Simulation summary

| Compound | Case | Functional | Remark | IR intensity gained per cell (single-line equivalent at equal height) [km/mol] |
|---|---|---|---|---|
| bare Ru(0001) surface | gain peak (mostly the C-O stretch of CO bonded to Ru) in the infrared difference spectrum (after less before, reacting groups only, field normal to the surface, 20 cm-1 line width) of the step W(CO)6 → W(CO)5* + CO*, cell covering 1.0 square nanometres | r²SCAN+rVV10 | not checked against measurements; the product may have lower forms | 11 |
| (101) surface of α-cristobalite SiO2 with 4.9 Q³ silanols/nm² | gain peak (mostly the bend of OH bonded to Si) in the infrared difference spectrum (after less before, reacting groups only, field normal to the surface, 20 cm-1 line width) of the step O-H* + Hf(OEt)4 → O-Hf(OEt)3* + EtOH, cell covering 1.6 square nanometres | r²SCAN+rVV10 | not checked against measurements; the product may have lower forms | 6.8 |